Calculated properties

crystal; symmetry; case; theory; remark; lattice thermal conductivity at 300 K (along c) [W/(m K)]
ZnInGaO4; R3m, rhombohedral; Ca replacing In, ordered model, q = -1, n_def = 1×10²⁰ cm⁻³, without phonon-carrier scattering; HSE06 (partly with r²SCAN force constants) + T-matrix and Boltzmann transport; "the same calculation in r2SCAN missed its lab check on dopants that give free carriers; the defect's scattering is probably a little low; the real, disordered material conducts heat much less well"; 16.9